Calculations on ordered CdGe0.5Si0.5AsP [C2] with WC (remark: doubtful: it includes the strain energy of another functional's geometry) yield a formation energy referenced to the I-4 phases of Cd2GeSiP4 and Cd2GeSiAs4 of 6.271 meV/atom.